amorphous ternary oxide containing indium and zinc in a mole ratio of 2 to 1, O atom (bonded to 3 In and 1 Zn; 3.73 Å from the defect) at an O vacancy holding one H (charge +1; as H on metal; the missing O was bonded to 2 In and 2 Zn; nearest metals Zn at 1.8 Å, Zn at 2.0 Å, In at 2.1 Å, In at 3.0 Å and In at 3.7 Å) by r²SCAN (remark: such values missed their lab check; a learned potential made the glass; includes a lasting rearrangement of the glass; the sign means little, as η is near 1) -> ¹⁷O quadrupole coupling C_Q (eQV_zz/h) -2.65 MHz, asymmetry η_Q of the quadrupole coupling tensor 1
Ga2O3 in the amorphous phase, O atom (bonded to 3 Ga at 1.83 to 1.89 Å) (the highest in coupling of 3 such), sample 6, generated by quenching, no defect introduced by LAK on r2SCAN geometries (remark: such values missed their lab check; a learned potential made the glass) -> ¹⁷O quadrupole coupling C_Q (eQV_zz/h) 6.49 MHz